Computed values

crystal; functional; remark; result
InGaSb2(112) [zincblende (110)]/ZnSnSb2(110) heterostructure, fit 2; r2SCAN+rVV10 with HSE06 band edges; not checked against measurements; "VBO (InGaSb2 − ZnSnSb2) 0.03 eV; CBO (InGaSb2 − ZnSnSb2) -0.22 eV"
Zr3Mg on amorphous HfO2; r²SCAN; "a learned potential made the glass; this method failed a lab check: effective work function on HfO₂"; gate electrode EWF 3.393 eV
Fm-3m Rb2PtCl6(111) on C2/m MnPS3(001); r2SCAN+rVV10 with HSE06 band edges; -; "VBO (Rb2PtCl6 − MnPS3) -0.73 eV; CBO (Rb2PtCl6 − MnPS3) -0.70 eV"
Pb0.5Sr0.5SnO3–SrTi0.5Zr0.5O3 heterointerface, pseudomorphic on SrTi0.5Zr0.5O3(001); a dielectric-dependent hybrid + spin-orbit coupling; this method failed a lab check: barrier for electrons; CBO (SrTi0.5Zr0.5O3 − Pb0.5Sr0.5SnO3) 0.564 eV